As2 Ir1 La1 Rh1 (P4/nmm), 193Ir Mössbauer spectrum
functional: DFT (r2SCAN)
isomer shift against Ir metal (Ir): 0.17 mm/s

Ge6 Se8 Sn1 (R-3)
functional: r2SCAN+rVV10 shifted to the HSE06 gap
refractive index at long wavelengths: 3.51
electronic permittivity: 12.3
refractive index at 589 nm: 4.49
birefringence at long wavelengths: 0.549
birefringence at 589 nm: 1.475
onset of direct absorption at 1 per μm: 1.02 eV